At the DD-PBE0 on HSE06 geometries level, the C_O–Nb_Hf complex in baddeleyite-type HfO2 (charge +2, spin 1/2, on the O site with 3 Hf at a mean 2.08 Å, about C1 symmetry, nucleus: Hf with 7 O at 2.04 to 2.29 Å, 3.06 Å from the atom with the most spin) (remark: hardly checked against measurements for such a metal; the isotropic part lacks core polarization) shows an A_iso(¹⁷⁷Hf) of 16.2 MHz and a ¹⁷⁷Hf anisotropic hyperfine parameter b (A∥ = a + 2b) of 1.10 MHz.